N12 predicts that CoMoP2 [P6_3/mmc, #194] (remark: doubtful) has a DOS within ~0.2 eV of E_F of 0.481 states/eV per atom.
HSE12s predicts that the Co4PtNi8(100) surface [C2/m, #12] (11.7 Å thin film) has a DOS within ~0.2 eV of E_F of 0.209 states/eV per atom and a near-E_F spin polarization of 18.27 %.
N12 gives NbMo2Se4Te2 [Cm, #8] a DOS within ~0.2 eV of E_F of 0.540 states/eV per atom.
DFT-LDA predicts that Hf4RuRh3 [I4/mmm, #139] has a DOS within ~0.2 eV of E_F of 0.819 states/eV per atom.
r²SCAN+D3(BJ) gives a 2D slab of Nb2CSe2 [P-3m1, #164] (layer count 2) a DOS within ~0.2 eV of E_F of 0.190 states/eV per atom.
DFT-LDA gives the Ag6Al(001) surface [I4/mmm, #139] (13.5 Å thin film) a DOS within ~0.2 eV of E_F of 0.232 states/eV per atom.
HSE12s gives the Au2Ag7(10-10) surface [P-62m, #189] (13.7 Å thin film) a DOS within ~0.2 eV of E_F of 0.263 states/eV per atom.
HISS gives the Y2Cu2GeSn(11-20) surface [P3m1, #156] (6.5 Å thin film) a DOS within ~0.2 eV of E_F of 0.318 states/eV per atom.
r2SCAN meta-GGA predicts that a (100) slab of Zr2ZnAl (~11 Å thick ({110} of the parent tetragonal lattice), outermost Al replaced by Tl) has a DOS within ~0.2 eV of E_F of 0.826 states/eV per atom.
DFT (PBEsol) predicts that the (100) surface of MnNi3 [I4/mmm] (3.5 Å film) (remark: not the ground state) has a DOS within ~0.2 eV of E_F of 1.241 states/eV per atom and a maximum local spin moment of 3.745 Bohr magnetons.
HSE12s gives a (110) slab of Pt8Pd (approximately 12 Å thick, {100} in cubic notation, with ruthenium replacing the outermost platinum) a DOS within ~0.2 eV of E_F of 0.936 states/eV per atom.
DFT (PBEsol) predicts that the HfTi4MoN6(100) surface [C2/m, #12] (13.6 Å thin film) has a DOS within ~0.2 eV of E_F of 0.361 states/eV per atom.